Calculated properties

Compound; Case; Functional; Remark; Parent bulk phase energy with the monoclinic (P21/c) bulk set to zero [meV per cation]
freestanding (110)-oriented tetragonal HfO₂ (P42/nmc) thin film with a thickness of 6 cation layers; hkl in the 3.6 × 3.6 × 5.2 Å cell setting, 2 NH₃/26 Å² adsorbed on each face; one-shot HSE06 on r2SCAN+rVV10 orbitals and geometries; not checked against measurements; 155.5
isolated slab with 3 metal-atom layers built from bulk ferroelectric Pca21 Hf₀.₅Zr₀.₅O₂ in the (011) orientation; alternately stacked Hf and Zr planes, polar direction parallel to c, bare faces designated by the polarization of the bulk-truncated slab; PBEsol on r2SCAN+rVV10 geometries; not checked against measurements; 55.2
isolated slab with 7 metal-atom layers built from bulk ferroelectric Pca21 ZrO₂ in the (001) orientation; polar along c, both faces bare and identified by their as-cleaved polarity; LDA on r2SCAN+rVV10 geometries; not checked against measurements; 40.1